Computed values

PtSeTe in P3m1, Sb atom occupying a Pt lattice site (Sb_Pt), x_Sb = 25% / DFT-PBEsol / density of states within about 0.4 eV of the Fermi level: 0.401 states/eV per atom